When weberite-type Ag2Te2O7 is calculated with PBEsol, the theoretical band gap is 0.0 eV.
We ran HSE06 on In2Ta3Se6 (space group R32) and found that its theoretical band gap is 0.0 eV.
We ran HSE06 on a film, in (010) orientation, of RuNb3 (film thickness ~9 Å, {110}-oriented with respect to the parent cubic axes, Mo in place of the outermost Nb) and found that its theoretical band gap is 0.0 eV.
When the (10-10) surface of Al6CoGe2 (space group P-62m) (17.2-Å-thick slab) is calculated with HISS, the theoretical band gap is 0.0 eV.
When Ni3Cr3Ca2SrP6 (space group F222) is calculated with PBEsol+DMFT, the theoretical band gap is 0.0 eV.
We ran HSE06 on ScNi (space group Pm-3m) and found that its theoretical band gap is 0.0 eV.
We ran r²SCANh on AgCuSb2S4 (space group Pmn21) and found that its theoretical band gap is 1.6 eV.
When Co3Si3Ge (space group Cm) is calculated with HSE06, the theoretical band gap is 0.0 eV.